DFT results

Compound  Case  Method  Remark  Harmonic wavenumber of the lowest mode in the band [1/cm]  ν̃_harm of the band's highest-wavenumber component [1/cm]  Harmonic frequency ω seen with the IR field perpendicular to the surface plane [1/cm]  Harmonic vibrational wavenumber for polarisation in the surface plane [1/cm]
(101) surface of α-cristobalite SiO₂ with 4.9 Q³ silanols/nm²  band of the bend of OH bonded to Hf and Si (mixed with the Si-O stretch of OH bonded to Si; bend of OH bonded to Si; the higher in wavenumber of 2 such; 2 modes per cell) at the reacting site before the step Hf-O-H* + AlMe3 → Hf-O-AlMe2* + CH4 (earlier: HfCl4 binds at O-H and loses Cl as HCl, then H2O replaces the grafted group's Cl with OH, releasing HCl (three times)), 1.6 nm² cell  r²SCAN+rVV10  such values missed their lab check in r2SCAN+rVV10  996  1015  996  1005